r²SCAN+rVV10 run on BPSG with an atomic ratio B:P:Si = 3:2:14 (modeled as Si28B6P4O75), reaction P-O + H2 → P-H + H-O of one molecule with one P-O bond, at the bond with the lowest TS energy found (remark: barely checked against measurements; the glass is a bond-switching model; probably about 0.2 eV too low, to judge by coupled cluster on molecules; a higher saddle may lie on the way; the H passes by way of another atom) finished: ETS − E(lowest state of the molecule beside the bond) = 1.05 eV
rev-vdW-DF2 run on dissociation of adsorbed C2H4 into CH2CH* and H* on Al-terminated Al3Ti(110) (remark: not checked against measurements) finished: reaction energy with each species adsorbed separately = 0.11 eV
RPBE//r²SCAN+rVV10 run on bare Si(001)-2×1 surface, reaction GeH3SiH3(g) → GeH3* + SiH3* (dissociative adsorption; the two halves go to opposite ends of two neighbouring dimers) at whichever two nearby dimer atoms give the lowest path (bare Si and bare Si), A = 2.36 nm² per surface cell (remark: r2SCAN+rVV10 missed its lab check on barriers; other bonds change too) finished: Ea from the adsorbed state = 0.27 eV, ΔE‡ measured from the infinitely separated reactants = 0.32 eV, reverse barrier = 2.75 eV, overall activation energy, largest rise from any state to a later one = 0.32 eV
optB88-vdW//r²SCAN+rVV10 run on W(110) (clean surface), reaction SiH2I2 → SiH2I* + I* at a full inhibitor layer of aniline (bound by aniline → C6H6N* + ½ H2; 2.0 per nm²), less one molecule per cell,, A = 1.48 nm² per cell (remark: not checked against measurements; other bonds change too) finished: ΔE_rxn (separated reactants → adsorbed products) = -4.59 eV
r2SCAN meta-GGA run on amorphous In-Ga-Zn-O (In:Ga:Zn = 1:2:1), O atom (bonded to 3 In; to 4 In without the defect; 3.33 Å from the defect) at an O vacancy (charge 0; the missing O was bonded to 3 In and 1 Ga; nearest metals In at 1.3 Å, Ga at 2.0 Å, In at 2.4 Å, In at 2.5 Å and Zn at 3.1 Å) (remark: such values missed their lab check; a learned potential made the glass) finished: ¹⁷O NMR quadrupolar coupling parameter C_Q = 4.76 MHz, ηQ = 0.16
PBEsol ΔSCF on r²SCAN+rVV10 geometries run on bare Rh(111) slab, surface Rh atom (bonded to 9 Rh, and to C of the adsorbate; 0.1 Å above the adsorbate-free surface's top heavy atom) beside intact adsorbed Ru(EtCp)2, adsorbate coverage of 1.01 per nm² (remark: its lab check passed, but had no case like this; partly dissociated, with a bond stretched by over 18%) finished: Rh 3d5/2 core-electron binding energy (CEBE) from EF on a scale anchored to one measured line = 307.01 eV, ΔEB(Rh 3d5/2) relative to the substrate line = -0.20 eV
DD-PBE0 on HSE06 geometries run on α-quartz SiO2 [P3221], vacancy of Si next to interstitial H, charge -2, spin 1/2, about C1 symmetry, nucleus: Si with 4 O at 1.58 to 1.64 Å, 3.71 Å from the atom with the most spin finished: Voronoi atomic spin population ρ = 0.004 electrons
detailed balance with unit sticking on RPBE//rev-vdW-DF2 run on surface-bound CH3NCH2 on silicon-terminated TaSi2(10-12) (remark: the same calculation in rev-vdW-DF2 missed its lab check on binding energies) finished: base-10 logarithm of the desorption rate constant in s⁻¹ at 200 °C = 9.1, base-10 logarithm of the desorption rate constant in s⁻¹ at 300 °C = 10.7, base-10 logarithm of the desorption rate constant in s⁻¹ at 400 °C = 11.8